Computed values

Calculations on the homogeneous gas reaction CrO2Cl2 + SiF2 → CrO2(SiClF2)Cl (bond insertion) with ωB97X-D3(BJ) (remark: a species has a lower, rearranged form) yield a Cr-Cl distance (broken bond, in the product) of 3.58 Å, a Cr-Cl Mayer bond order (broken bond, in the product) of 0.04, a Cr-Si distance (new bond in the product) of 2.36 Å, a Cr-Si Mayer bond order (new bond in the product) of 0.80, a Si-Cl distance (new bond in the product) of 2.01 Å and a Si-Cl Mayer bond order (new bond in the product) of 1.26.